DFT results

Compound	Case	Method	Remark	log10(k∞/cm³ molecule⁻¹ s⁻¹) at 100 °C	log10(k∞/cm³ molecule⁻¹ s⁻¹) at 200 °C	log10(k∞/cm³ molecule⁻¹ s⁻¹) at 300 °C	log10(k∞/cm³ molecule⁻¹ s⁻¹) at 400 °C
the gas-phase oxidative addition Ru(acac)2(CO) + CH3CH2I → Ru(C2H5)(acac)2I(CO)	acac: acetylacetonate	transition-state theory with Eckart tunneling on ωB97M-V//ωB97X-D3(BJ)	this method missed its lab check on rates; part of the path wasn't followed, so the barrier may be higher; may be far slower at low pressure; backside and radical paths weren't searched	-28.1	-25.4	-23.7	-22.4